Calculated properties

r2SCAN run on Ho2CdTe4 (Fd-3m, #227) finished: volume = 35.2 Å^3/atom